Computed values

At the PBEsol level, the (0001) surface plane of ilmenite LiNbO₃ (film thickness 14.2 Å) shows a surface energy per unit area of 0.3 J/m^2.

According to PBE, cubic BiK₂O₆Ta [Fm3̄m] has a lattice constant a of 8.250 Å.

At the PET-OMat-S (machine-learned potential) level, the (112̄0) surface plane of hexagonal PtRu [P6̄m2] (film thickness 9.6 Å) shows a surface energy per unit area of 2.3 J/m^2.

At the r²SCAN level, a nitrogen-on-oxygen substitution (2-fold site) in wolframite-type O₄WZn (site fraction 1/16) shows a M_tot per cell of 1 μ_B and a highest spin magnetic moment among all atomic sites of 0.562 μ_B.

According to HSE06, A-type O₃Sc₂ has a calculated Eg (direct) of 5.707 eV. In the lab, O3Sc2 (cubic, Ia-3) shows a band gap of 6.0 eV.

According to PBEsol, a neutral indium vacancy defect (site 2 of 3) in monoclinic ordered In₀.₆Ga₀.₄As [Cm] (30 atoms per supercell, pure elements as reference) has an energy of formation of 2.8 eV.

According to LDA, the (112̄0) surface plane of rhombohedral ordered AlP₀.₅Sb₀.₅ [R3m] (film thickness 8.3 Å) has an ionization potential of 5.3 eV.

According to PBE, the (1 0 0) surface plane of monoclinic B₂N₃Sc [C2/m] (film thickness 10.6 Å) has an ionization potential of 4.3 eV.